[PBEsol ΔSCF on HSE06 geometries] SiO2 on Si(001), Si atom (bonded to 1 H at 1.48 Å and 3 Si at 2.33 to 2.34 Å; bonded to the added H; 1.9 Å into the Si from the interface) at P on Si's site with added H (charge 0; 3.2 Å into the Si from the interface) in a stack (remark: atoms' shifts narrowly missed their lab check; one small model of the interface; the frozen core made Si's shifts 12% too large in test molecules): Si 2p XPS chemical shift from the mean binding energy inside the defect-free silicon = -0.21 eV, Si 2p binding energy shift due to initial-state effects, relative to the line averaged over the silicon interior before the defect is introduced = -0.42 eV, core-hole relaxation contribution to the Si 2p photoelectron binding-energy shift, with zero at the mean line inside the defect-free silicon = 0.21 eV
[r2SCAN ΔSCF on HSE06 geometries] SiO₂/4H-SiC(11-20), Si atom (bonded to 2 O at 1.62 Å and 2 C at 1.78 to 1.91 Å; 2.6 Å from the defect's centre; 0.2 Å into the amorphous SiO2 from the interface) at Si on C's site (charge 0; 2.0 Å into the 4H-SiC from the interface) in a stack (remark: atoms' shifts narrowly missed their lab check; one small model of the interface; the frozen core made Si's shifts 12% too large in test molecules): XPS binding-energy shift of Si 2p from the same atom's defect-free value = 0.17 eV
[r2SCAN ΔSCF on HSE06 geometries] HfO₂-on-SiO₂ dielectric stack on the (001) surface of silicon, Si atom (bonded to 2 O at 1.63 to 1.64 Å and 2 Si at 2.37 to 2.44 Å; 4.6 Å from the defect's centre; 0.2 Å into the Si from the Si/SiO2 interface at the channel's upper face) at interstitial H (charge +1; 0.9 Å into the Si from the Si/SiO2 interface at the channel's upper face) in a stack (remark: atoms' shifts narrowly missed their lab check; one small model of the interface; the frozen core made Si's shifts 12% too large in test molecules): XPS binding-energy shift of Si 2p from the same atom's defect-free value = 0.26 eV
[r2SCAN ΔSCF on HSE06 geometries] Si₀.₇₅Ge₀.₂₅(001) channel strained to Si with HfO₂/SiO₂ as gate dielectric, Si atom (bonded to 2 O at 1.64 to 1.67 Å and 2 Si at 2.34 to 2.39 Å; bonded to the added O; 0.4 Å into the Si0.75Ge0.25 from the Si0.75Ge0.25/SiO2 interface at the channel's upper face) at an O vacancy with added H and OH (charge 0; 0.2 Å into the amorphous SiO2 from the Si0.75Ge0.25/SiO2 interface at the channel's upper face) in a stack (remark: atoms' shifts narrowly missed their lab check; one small model of the interface; the alloy is an ordered stand-in; the frozen core made Si's shifts 12% too large in test molecules): ΔEB(Si 2p) with respect to the mean EB inside the Si₀.₇₅Ge₀.₂₅ without the defect = 1.93 eV
[HSE06 ΔSCF] layer of (001)-oriented m-HfO₂ with an amorphous SiO₂ underlayer, Si atom (bonded to 1 F at 1.57 Å and 3 O at 1.61 to 1.67 Å; bonded to the added F; 1.4 Å into the amorphous SiO2 from the interface) at an O vacancy with added 2 F (charge 0; 0.1 Å into the amorphous SiO2 from the interface) in a stack (remark: atoms' shifts narrowly missed their lab check; one small model of the interface; atoms move off their sites; the frozen core made Si's shifts 12% too large in test molecules): Si 2p BE shift (reference: mean peak position inside the amorphous SiO₂, defect absent) = 0.37 eV
[HSE06 ΔSCF] Si₄O₅N₂ layer on the (001) surface of silicon, Si atom (bonded to 2 O at 1.62 to 1.64 Å, 1 F at 1.67 Å and 1 N at 1.73 Å; bonded to the added F; 1.8 Å into the amorphous Si4O5N2 from the interface) at an O vacancy with added F (charge +1; 0.3 Å into the amorphous Si4O5N2 from the interface) in a stack (remark: atoms' shifts narrowly missed their lab check; one small model of the interface; the frozen core made Si's shifts 12% too large in test molecules; includes this model's interface dipole): Si 2p XPS chemical shift from the mean binding energy inside the defect-free silicon = 5.31 eV
[PBEsol ΔSCF on HSE06 geometries] SiO₂ on InGaZnO₄ (both amorphous, model 2), Si atom (bonded to 4 O at 1.59 to 1.68 Å; 2.3 Å from the defect's centre; 2.5 Å into the amorphous SiO2 from the interface) at interstitial H (charge +1; 2.8 Å into the amorphous SiO2 from the interface) in a stack (remark: atoms' shifts narrowly missed their lab check; one small model of the interface; the frozen core made Si's shifts 12% too large in test molecules): Si 2p BE shift (reference: mean peak position inside the amorphous SiO₂, defect absent) = 0.40 eV, silicon 2p chemical shift excluding final-state screening, referred to the average photoemission line inside the amorphous SiO₂ film without the defect = 0.57 eV, final-state contribution to the Si 2p core-level shift relative to the mean line inside defect-free amorphous SiO₂ = -0.17 eV
[HSE06 ΔSCF] SiO₂ over Si₃N₄, Si atom (bonded to 4 N at 1.66 to 1.85 Å; 2.8 Å from the defect's centre; 4.5 Å into the amorphous Si3N4 from the other interface) at a Si dangling bond (backed by three N) with Sb in place of the Si (charge +1; spin moment 1 μB; 6.7 Å into the amorphous Si3N4 from the interface) in a stack (remark: atoms' shifts narrowly missed their lab check; one small model of the interface; the mean of any spin-split line; the frozen core made Si's shifts 12% too large in test molecules): XPS binding-energy shift of Si 2p from the same atom's defect-free value = 0.42 eV